DFT results

formula, space group, system, theory, remark, result
Ga2InAs3, Cm, "neutral Ga antisite on the In site, calculated in a cell of 30 atoms", PBE0@PBE, -, computed largest Eg near the Fermi energy 1.576 eV; computed HOMO-LUMO gap 1.576 eV
PtCoMn2Fe4, P4/mmm, -, DFT-r2SCAN, -, V/N 12.7 Å^3/atom
PtPdZn2, Cmcm, "(001) surface, 4.0 Å film", DFT-PBE, doubtful, DOS near EF (about ±0.2 eV) 0.340 states/eV per atom
SnSi5Ge6, P3m1, "Si-site B (site 2 of 5), site fraction 1/20", DFT-PBE, doubtful, total spin magnetic moment of the cell 0.001 Bohr magnetons; largest atomic spin magnetic moment 0.000 Bohr magnetons
InGaO3, Cm, "neutral Ga-on-In antisite (6-fold site), 30-atom cell, from the pure elements", MACE-MPA-0+D3(BJ) (machine-learned potential), -, defect formation energy -0.73 eV
ordered In0.6Al0.4As0.8Sb0.2 (11-20), R3m, film 4.3 angstroms in thickness, DFT-PBE, -, specific surface energy 0.36 J/m^2
TiTaSi2, Immm, "(100) surface, 5.3 Å film", DFT-PBE, -, WF 4.26 eV
β-Ge3N4, -, "neutral N vacancy defect (site 1 of 2), calculated in a cell of 42 atoms", DFT-PBEsol, -, total spin magnetic moment of the cell 0.921 Bohr magnetons; largest atomic spin magnetic moment 0.149 Bohr magnetons
Ge2PBr, -, "neutral P antisite on the Br site in a sheet, 32-atom simulation cell, biaxially strained in-plane by +2%", PW91, doubtful, conduction band minimum below the vacuum level 4.77 eV
Pd3Pt2 (001), Immm, film 20.9 angstroms in thickness, MACE-MPA-0 (machine-learned potential), -, specific surface energy 1.76 J/m^2
Co2CaAs2, -, "(101) slab, thickness: approx. 11 Å, indexing: ordered cell, substitution: Ge for outermost As", DFT-PBEsol, -, average distance from each atom to its closest neighbor 2.361 Å; z_max − z_min of the atomic positions 10.31 Å; nearest-neighbour distance from a substitution site to the rest of the slab 2.164 Å
ordered Sn0.5Ge0.5Se0.5Te0.5, Pm, -, optB88-vdW, -, V/N 30.6 Å^3/atom
ReTe2 (110), Pa-3, film 4.6 angstroms in thickness, DFT-PBEsol, -, average distance from each atom to its closest neighbor 2.608 Å; film thickness (nucleus to nucleus) 4.024 Å; minimum nearest-neighbour distance 2.563 Å
Mg2CaSb2 (0001), P-3m1, film 22.4 angstroms in thickness, PBE+D3(BJ), doubtful: it includes the strain energy of another functional's geometry, specific surface energy 0.75 J/m^2
ScGe2SbTe5, P3m1, "Te-site As (next to 3 Ge and 3 Sb), site fraction 1/20", DFT (LDA), -, computed largest Eg near the Fermi energy 0.396 eV; computed HOMO-LUMO gap 0.000 eV
Ga3InAl2Sb6 (10-10), P31m, film 19.7 angstroms in thickness, DFT-r2SCAN, -, conduction band minimum below the vacuum level 3.93 eV